DFT results

HSE06+BSE gives TlHCl (space group I4/mmm) a binding energy of the lowest zero-momentum exciton of 0.807 eV, a first bright exciton energy E_X of 3.564 eV and a refractive index at 589 nm including excitonic effects of 2.115.

G0W0+BSE gives K₂MgC₂O₆ (space group R3̄m, No. 166) a binding energy of the lowest zero-momentum exciton of 2.643 eV and a refractive index at 589 nm including excitonic effects of 1.611.